Compound	Symmetry	Method	Mixing energy relative to InGa3Sb4 and InGa3As4 in the Amm2 structure [meV atom⁻¹]
InGa3Sb2As2	Amm2	DFT (r2SCAN)	33.48